DFT results

B3LYP-D4/C-PCM with no outer waters predicts that [Ru(C2H6NO)(H2O)4]²⁺ dissolved in water (octahedral, doublet, ligand bound by 1 alcohol O and 1 amine N; ligand, in any protonation state: ethanolamine) has a bond length from Ru to the ligand's alcohol O of 1.912 Å, a bond length d(Ru–N) to the amine donor of 2.077 angstrom, a shortest Ru–O(aqua) bond length of 2.074 angstrom and a largest Ru–Ow bond distance of 2.157 angstrom.